DFT results

According to GGA-PBE, GaAl3B2As6 in Cm has a cell volume per atom of 20.1 Å3/atom. At the Stillinger-Weber (force field) level, ZnCdS2 in P-4m2 shows a cell volume per atom of 22.2 Å3/atom.